Computed values

- Nb2IrPdSi2 (Pmc21), (010) surface, 22.0 Å film: DFT (LDA) work function 4.47 eV
- GaN₂Ti₃ (P6₃/mmc): r2SCAN+rVV10 DOS near E_F (about ±0.4 eV) 0.469 states/eV per atom
- Cu₂PdY₃ (101) (P4/mmm), thickness t = 9.8 Å: r2SCAN+SOC DOS near E_F (about ±0.2 eV) 0.871 states/eV per atom
- Rh3Ga, (111) film, about 13 Å thick: DFT-PBEsol unit-cell parameter a 5.359 Å, mean NN distance 2.640 Å, distance between the outermost atomic planes 11.01 Å
- MgMnO₆PbZn (R3): DD-RSH-CAM calculated band gap 2.73 eV
- SrCaTi2O6 (I-42m): RPA@r2SCAN (remark: doubtful: the cell and its end members may not have kept one structure) excess enthalpy over a mechanical mixture of I4/mcm CaTiO₃ and I4/mcm SrTiO₃ 7.657 meV per atom
- Al₃RuSc₃Sn₂ (P-62m), W dopant on a Sc site, sublattice concentration 1/9: DFT-r2SCAN unit-cell parameter a 6.911 Å, lattice parameter c 4.143 Å, average distance from the dopant site to its 11 nearest neighbors 3.043 Å, atomic volume change ΔΩ/Ω_0 -1.570 %
- MgZnAgF5 (Cmc21): DFT-r2SCAN (remark: doubtful) harmonic average of the effective mass of holes over crystal directions 4.175 m_e